First-principles data

wurtzite GaP (P63mc) by r2SCAN+rVV10 => ρ 4.16 g/cm3, energy relative to the most stable decomposition products 10 meV atom⁻¹, cohesive energy of the solid 3.79 eV/atom [experiment: GaP (F-43m): cohesive energy 711 kJ/mol; GaP (zinc blende, F-43m): density 4.1 g/cm³ (direct measurement)]
Ca3Sc2Ge3O12 (Ia-3d) by DFT (r2SCAN) => ρ 4.21 g/cm3, energy relative to the most stable decomposition products -67 meV atom⁻¹, cohesive energy of the solid 5.94 eV/atom